Simulation summary

O at the Σ7 (321)[-111] symmetric tilt grain boundary in fcc Ir (one solute atom per 0.83 nm²) was studied in RPBE (remark: the same calculation in r2SCAN missed its lab check), where its minimum segregation energy over all sites, relative to a substitutional site in bulk Ir (negative if bound) equals -1.14 eV.